{"compound": "TaMoS₂Te₂", "space_group": "Pm, No. 6", "system": "neutral interstitial molybdenum, 24-site supercell, all Δμ = 0 relative to the elemental phases", "method": "r2SCAN+rVV10", "remark": "doubtful: the cells may differ in a second way, such as a distortion that only some of them made, so their differences needn't come from the stated change", "E_form [eV]": 1.3}
{"compound": "ordered BaZr₀.₅Ti₀.₅O₃", "space_group": "Fm3̄m, No. 225", "system": "neutral interstitial lithium atom, 40-site supercell, all Δμ = 0 relative to the elemental phases", "method": "DFT (r2SCAN)", "E_form [eV]": 1.2}
{"compound": "BaZrF6", "space_group": "Cmme", "system": "(110) surface, 6.3 Å film", "method": "r2SCAN+D3(BJ)-ATM", "surface energy γ [J/m^2]": 0.5}
{"compound": "ordered PtS₀.₅Se₁.₅", "space_group": "Cm, No. 8", "system": "2D slab, 1 layer thick", "method": "r2SCAN+D3(BJ)", "remark": "doubtful", "EA [eV]": 4.6}
{"compound": "CoPd₃Ni₄", "space_group": "C2/m, No. 12", "method": "DFT-PBEsol", "density of electronic states g(E) within roughly 0.4 eV on either side of the Fermi level [states/eV per atom]": 1.350, "spin polarisation near the Fermi level [%]": -62.54, "maximum local spin moment [μB]": 1.952}
{"compound": "Ca₂MgS₃", "space_group": "P3̄m1, No. 164", "system": "(101̄0) surface, film 10.1 angstroms in thickness", "method": "hybrid DFT (HSE06)", "surface energy γ [J/m^2]": 1.1}
{"compound": "Au₂Sb", "space_group": "P6₃/mmc, No. 194", "system": "(0001) surface, film 17.1 angstroms in thickness", "method": "rVV10", "remark": "doubtful: it includes the strain energy of another functional's geometry", "surface energy γ [J/m^2]": 1.2}
{"compound": "Cs₄Ag₂PBi", "space_group": "Amm2, No. 38", "system": "neutral interstitial bismuth, 32-site supercell, all Δμ = 0 relative to the elemental phases", "method": "DFT-PBEsol", "remark": "doubtful", "E_form [eV]": 1.2}
{"compound": "Sr₈AuAs₅", "space_group": "I4̄, No. 82", "system": "lanthanum at the strontium position (site 2 of 2), site fraction 1/16", "method": "hybrid DFT (HSE06)", "theoretical largest energy gap near the Fermi level [eV]": 0.936, "theoretical ε(lowest unoccupied) − ε(highest occupied) [eV]": 0.261, "total magnetic moment per cell [μB]": 1}
{"compound": "ordered In₀.₇₅Ga₀.₂₅As", "space_group": "P3m1, No. 156", "system": "(112̄0) surface, film 8.4 angstroms in thickness", "method": "r2SCAN+D4", "ionisation energy [eV]": 5.3}
{"compound": "InAl₅As₆", "space_group": "C2, No. 5", "system": "gallium at the indium position, site fraction 1/4", "method": "DFT-PBEsol", "substitution energy [eV]": -0.2}
{"compound": "Mg4Zn3", "space_group": "P63/m", "system": "(0001) surface, 9.2 Å film", "method": "DFT-PBEsol", "surface energy γ [J/m^2]": 0.7}